First-principles data

compound  symmetry  case  theory  remark  result
Ge$_{4}$Si  I-4m2  point defect Bi$_{Ge}$ (site 1 of 5), on 1 of 40 sublattice sites  GGA-PBE  -  lattice constant a 4.061 Å; lattice constant c 28.64 Å; mean distance from the doped site to its 4 nearest neighbours 2.699 Å; change in volume per atom 1.951 %
KO$_{4}$I  I4$_{1}$/a  point defect Se$_{I}$, on 1 of 4 sublattice sites  GGA-PBE  doubtful  mean distance from the doped site to its 4 nearest neighbours 1.675 Å; change in volume per atom -1.060 %
C15 ScIr$_{2}$  Fd-3m  point defect Pt$_{Ir}$, 6.25% Pt-doped  GGA-PBE  -  lattice constant a 7.410 Å; mean distance from the doped site to its 6 nearest neighbours 2.644 Å; change in volume per atom 0.240 %
Zn3SSeTe  P3m1  -  GGA-PBEsol  -  theoretical band gap 0.38 eV